Calculated properties

## the reaction (MeCp)* + O* → cyclo[C(CH2)CHCHCHCH]* + OH* on Rh(111)
harmonic transition-state theory on optB88-vdW//rev-vdW-DF2 results
remark: the same calculation in rev-vdW-DF2 missed its lab check on barriers; the barrier may be too low, as DFT didn't follow the whole path
log10 of the forward rate constant in s⁻¹ (200 °C, per site at unit coverages): 2.1
log10 of the forward rate constant in s⁻¹ (300 °C, per site at unit coverages): 4.0
log10 of the forward rate constant in s⁻¹ (400 °C, per site at unit coverages): 5.3
log10 of the backward rate constant in s⁻¹ (300 °C, per site at unit coverages): 3.0

## Ru(MeCp)2 adsorbed on Ru(0001)
detailed balance with unit sticking on optB88-vdW//rev-vdW-DF2 results
remark: the same calculation in rev-vdW-DF2 missed its lab check on binding energies
log10 of the desorption rate constant in s⁻¹ (200 °C): 3.9
log10 of the desorption rate constant in s⁻¹ (300 °C): 6.2
log10 of the desorption rate constant in s⁻¹ (400 °C): 7.8

## the reaction CH3Cl* → CH3* + Cl* on Si-terminated NbSi2(10-12)
optB88-vdW//rev-vdW-DF2 results
remark: not checked against measurements
reaction energy (each species adsorbed separately): -1.93 eV

## niobium nitride (space group P-6m2, hexagonal), Ru_i diffusion
RPBE on r2SCAN geometries results
remark: not checked against measurements
migration barrier (within the (001) plane): 1.51 eV
migration barrier (in all three dimensions): 2.23 eV
solution energy at the highest saddle (against bulk Ru): 11.43 eV

## α-quartz SiO2(10-10) with 7.6 vicinal silanols per nm², etch step (*O)3Si(OH) + HF(g) + NH3(g) → (*O)2SiF(OH) + *OH + NH3(g) (HF breaking the Si-O back bond, with NH3 as the proton's relay), 1.31 nm² cell
r2SCAN+rVV10 results
highest occupied level of the slab (before the step, relative to vacuum): -8.50 eV
lowest unoccupied level of the slab (before the step, relative to vacuum): -2.06 eV
highest occupied level of the slab (after the step, with any gaseous product gone, relative to vacuum): -8.19 eV
lowest unoccupied level of the slab (after the step, with any gaseous product gone, relative to vacuum): -1.92 eV

## zinc-blende SiC, Mn on the C site, charge +2, 3 unpaired electrons, Mn relaxed off the site, like an interstitial beside a vacancy, no free-carrier scattering, 1e20 defects/cm³
r2SCAN + T-matrix and Boltzmann transport results
remark: this method missed its lab check on dopants that give free carriers; the defect's scattering is probably a little low; leaves out scattering by the defect's spin or reorientation; may not be converged in the phonon mesh
lattice thermal conductivity at 300 K (free paths limited by boundaries to 20 nm): 25.4 W/(m K)
lattice thermal conductivity at 300 K (free paths limited by boundaries to 100 nm): 47.7 W/(m K)
lattice thermal conductivity at 300 K (free paths limited by boundaries to 1000 nm): 72.7 W/(m K)

## amorphous In-Ga oxide (In:Ga = 1:1), O atom (bonded to 2 In and 1 Ga; 3.34 Å from the defect) at an O vacancy (charge 0; the missing O was bonded to 1 In and 2 Ga; nearest metals Ga at 1.4 Å, Ga at 1.6 Å, In at 2.6 Å, In at 3.8 Å and In at 3.9 Å)
r2SCAN meta-GGA results
remark: not checked against measurements; a learned potential made the glass; with the core hole its sign may differ
initial-state O 1s binding-energy shift (relative to its element's mean in the defect-free film): -0.48 eV
initial-state O 1s binding-energy shift (relative to the same atom without the defect): 0.07 eV

## Si(100)-(2×1), with one F on each dimer atom, etch step (*Si)2(*SiF)SiF + HF(g) → (*Si)(*SiF)SiF2 + *SiH (HF breaking the Si-Si back bond; doped with P; P in place of a subsurface Si, two bonds from the site), 1.18 nm² cell
r2SCAN+rVV10 results
remark: not checked against measurements; a state is metallic, and so sensitive to the k-mesh; for very heavy doping, and the dopant's effect is uncertain by about 0.1 eV
reaction energy (from the separated reactants to the product): -0.66 eV